When tin replacing magnesium in tetragonal ordered MgIn4.5Ga0.5 (P4/mmm) (on 1 of 4 sublattice sites) is calculated with LDA (remark: doubtful: it includes the strain energy of another functional's geometry), the substitution energy is 0.4 eV. We ran HSE06 on Co substituting for Pt (12-fold site) in Ti5Pt3 (P-4m2) (1 in 12) and found that its substitution energy is 2.7 eV.